DFT results

- In4AgSbSe8 (R3m, no. 160): HSE06 DOS within ~0.4 eV of E_F 0.110 states/eV per atom